Computed values

Task: estimate the DFT-PBEsol result for a Gd-for-Ga substitution (Gd_Ga) in GaN (neutral) (remark: from a small supercell, whose images affect the defect strongly).
Answer: Gd-N bond length (3 nearest N atoms) 2.18 Å, Gd–N stretching force constant for the 3 nearest N neighbors 11.7 eV/Å², separation between gadolinium and its 4th closest neighboring nitrogen atom 2.21 Å and Gd–N stretching force constant for the 4th nearest N atom 10.1 eV/Å²